gaseous Nb(NMe2), name: (dimethylamido)niobium; B2GP-PLYP-D3(BJ)//ωB97X-D3(BJ) (remark: the triplet is spin-contaminated, so the true gap may differ much); E$_{el}$(S = 1) − E$_{el}$(S = 2) 0.40 eV
gaseous ReH4⁻, quintet, anion of: rhenium tetrahydride; PBE0-D3(BJ)//ωB97X-D3(BJ); E$_{el}$(S = 1) − E$_{el}$(S = 2) 0.21 eV; singlet–quintet electronic energy gap, E(singlet) − E(quintet) 0.25 eV
gaseous Co(NH2)2⁺, quintet, cation of: diamidocobalt; B2GP-PLYP-D3(BJ)//ωB97X-D3(BJ) (remark: the triplet is spin-contaminated, so the true gap may differ much); E$_{el}$(S = 1) − E$_{el}$(S = 2) 0.65 eV
gaseous MoCl(NMe2), name: chloro(dimethylamido)molybdenum; B2GP-PLYP-D3(BJ)//ωB97X-D3(BJ); E$_{el}$(S = 1) − E$_{el}$(S = 2) 0.57 eV
gaseous IrClBr⁺, quintet, cation of: bromochloroiridium; r2SCAN-D4//ωB97X-D3(BJ) (remark: a ground state's spin is unsure); E$_{el}$(S = 1) − E$_{el}$(S = 2) 0.26 eV
gaseous FeS, name: iron monosulfide; ωB97M-V//ωB97X-D3(BJ) (remark: the triplet is spin-contaminated, so the true gap may differ much); E$_{el}$(S = 1) − E$_{el}$(S = 2) 0.52 eV
gaseous FeO(OH)⁺, quintet, cation of: hydroxooxoiron; ωB97M-V//ωB97X-D3(BJ) (remark: the triplet is spin-contaminated, so the true gap may differ much); E$_{el}$(S = 1) − E$_{el}$(S = 2) 0.37 eV
gaseous WH3⁻, quintet, anion of: tungsten trihydride; B2GP-PLYP-D3(BJ)//ωB97X-D3(BJ); E$_{el}$(S = 1) − E$_{el}$(S = 2) 0.55 eV